Crystal & Space group & Functional & Remark & Frequency of the strongest infrared line in HSE06 [cm⁻¹] \\
\hline
Cu2NiSiO5 & C2/m & HSE06 & with a line 86% as strong at 884 cm⁻¹ & 946 \\